First-principles data

Crystal  Symmetry  System  Theory  Remark  Result  experiment
Al2Mg2S3Te2  P-3m1, no. 164  -  LDA  -  electron effective mass 0.31 m_e  -
chalcopyrite BCuSe2  -  at 3 GPa  MS-PBEl  -  electron effective mass 0.41 m_e  -
Ge2Te5  C2/m, no. 12  -  r2SCAN  -  volume 33.3 Å³/atom  -
AlV2  Fmmm, no. 69  -  HSEsol  -  longitudinal speed of sound in a polycrystal 7.410 km/s; transverse speed of sound in a polycrystal 3.947 km/s; elastic Debye temperature 553.2 K  -
AgGaHg2Te4  I-42m, no. 121  -1.5% biaxial strain in the (001) plane  revPBE0  -  computed band gap 1.16 eV  -
Ba2RuSe6Sr  R-3, no. 148  -  PBEsol+DMFT  -  largest lasting moment of a d shell in the paramagnet 1.969 μB; largest instantaneous moment of a d shell 2.384 μB  -
HfInPd2  P4/mmm, no. 123  -  LDA  -  density of states within about 0.2 eV of the Fermi level 0.505 states/eV per atom; mean Fermi velocity 4.067 10⁵ m/s  -
AuSnAs  C2  -  r2SCAN+D3(BJ)  doubtful: the gap is so narrow that the bands may be crossed or inverted  computed smallest direct gap 0.659 eV  -
HfCoGe  Pnma  +0.5% uniaxial strain along [010]  PET-OMAD-S (machine-learned potential)  -  volume 14.7 Å³/atom  -
Co3Mn2Pd  Amm2, no. 38  -  PBEsol  doubtful  formation energy 0.08 eV/atom  -
theta-Al2Cu  I4/mcm, no. 140  -  HSE06  -  formation energy -0.15 eV/atom  formation enthalpy -9.75 kcal/mol (298 K)
rubidium dibromoiodide  R-3m, no. 166  -  MS1  -  volume 56.5 Å³/atom  -